First-principles data

amorphous SiO2 surface with 4.1 OH groups per nm², band of the O-H stretch of hydrogen-bonded OH bonded to Si (the higher in wavenumber of 2 such; one mode per cell) at the reacting site before the step O-H* + O-Hf(OH)3* → (O)2Hf(OH)2* + H2O (earlier: HfCl4 binds at O-H and loses Cl as HCl, then H2O replaces the grafted group's Cl with OH, releasing HCl (three times)), cell area 1.5 nm²
functional: r2SCAN+rVV10
remark: not checked against measurements; one small patch, and a learned potential made the glass
surface-normal component of the infrared intensity per cell: 25 km/mol

H/Si(110), band of the bend of SiH bonded to Ge and two Si (4 modes per cell) at the reacting site before the step H* + H* → H2(g) (at two bonded surface atoms (Si-H and Ge-H)), cell area 1.3 nm²
functional: r2SCAN+rVV10
remark: not checked against measurements
surface-normal component of the infrared intensity per cell: 1.8 km/mol